Within r²SCAN+rVV10, rhombohedral GaInMgTe2Se2 [#160] is found to have a formation energy of -0.6 eV per atom.
orthorhombic TlAu2Li [#63] was studied in r²SCAN, where its volume equals 21 Å³ per atom.
hexagonal IrOsRe6 [#187] was studied in r²SCAN, where its net magnetic moment equals 0.0 μB per atom.
rhombohedral Zn2CuLuTe3Se(0001) [#160] was studied in r²SCAN+rVV10 (remark: may be polar), where its surface energy equals 0.6 J/m².
Within PBEsol, trigonal GaPtLi(10-10) [#164] is found to have a surface energy of 1.1 J/m².
monoclinic Sc3LuLi4C2O4 [#12] was studied in r²SCAN (remark: without LO-TO splitting), where its highest zone-center phonon frequency equals 705 cm⁻¹.
Within r²SCAN, cubic Bi7Sc8Se [#225] is found to have a shear modulus of 39 GPa and a Young's modulus of 97 GPa.
monoclinic V2CsO5 [#14] was studied in r²SCAN+U, where its formation energy equals -2.5 eV per atom.
Within the Boltzmann equation for a metal (r²SCAN, scaled by Ziman's formula, with PBEsol's spin-orbit correction), Mg2Ti3WN6 [R3m] (spin-orbit: if heavy) is found to have a phonon-limited resistivity at 77 K by Ziman's formula in r2SCAN, with any correction for spin-orbit coupling of 8.73 μΩ cm.
GdV2O4 [Fddd] was studied in harmonic phonons (r²SCAN+U, with PBEsol+U's Born charges), where its lowest optical phonon at Γ (negative if imaginary) by r2SCAN+U equals 74 cm⁻¹, its mean phonon frequency by r2SCAN+U equals 329 cm⁻¹, its zero-point energy by r2SCAN+U equals 61.2 meV per atom, its top of the phonon spectrum by r2SCAN+U equals 654 cm⁻¹ and its harmonic heat capacity per volume at 298 K by r2SCAN+U equals 2.86 MJ/(m³·K).
Within r²SCAN+U, rhombohedral MgMnC2O6 [#148] is found to have a shear modulus of 58 GPa and a Young's modulus of 149 GPa.
orthorhombic NaC6 [#47] (spin-orbit: if heavy) was studied in anisotropic Eliashberg theory in r²SCAN, where its superconducting temperature by anisotropic Eliashberg theory in r2SCAN, with any correction for spin-orbit coupling equals 42.2 K.
Within r²SCAN+rVV10, BiNbO2(SeO3)2 [Aem2] is found to have a formation energy of -1.6 eV per atom.
monoclinic In3TlCd7Rb3Sb13 [#8] was studied in r²SCAN+rVV10, where its net magnetic moment equals 0.0 μB per atom.
rhombohedral LuCl3 [#167] was studied in r²SCAN0, where its formation energy equals -2.6 eV per atom. Measurements on LuCl3 (monoclinic AlCl3 type, C2/m) find a formation enthalpy of -986 kJ/mol (298 K, calorimetry).
Within optB86b-vdW, tetragonal Ba6O5 [#123] is found to have a net magnetic moment of 0.0 μB per atom.